DFT (r2SCAN) predicts that the Nb-V-Al compound NbV₂Al [Fm3̄m, no. 225] has a CBM effective mass of 0.50 m_e.
DFT (r2SCAN) predicts that Eu₃SbO₇ [Cmcm, no. 63] has a total spin moment (SOC included) of 17.93 μB per formula unit.
DFT (r2SCAN) gives Ti6PtAs2 [P-62m] an imaginary part of the dielectric constant due to interband transitions at 3 eV of 17 and an imaginary part of the dielectric constant due to interband transitions at 5 eV of 7.7.
hybrid DFT (HSE06) predicts that Tl3AuO6 [P-1] has a calculated energy gap of 0.51 eV.
DFT (r2SCAN) predicts that Y₃Mg₃IrCuAu [P6̄, no. 174] has a bulk modulus B of 75 GPa.
DFT (r2SCAN) gives ordered Mg₀.₅Zn₀.₅Al₂ [Pmmm, no. 47] a Zn 3d projected DOS at the Fermi level (states/eV per Zn atom) of 0.015 and an Al 3p projected DOS at the Fermi level (states/eV per Al atom) of 0.32.
DFT (r2SCAN) predicts that the Sc-Cu-Ag compound Sc₂CuAg [P4/mmm, no. 123] has a bulk modulus B of 92 GPa.
r2SCAN shifted to the HSE06 gap predicts that Y2TiS5 [Pnma] has a refractive index at 589 nm for light polarized along a of 3.40, a refractive index along the b axis at 589 nm of 3.88 and a c-axis refractive index at 589 nm of 3.48.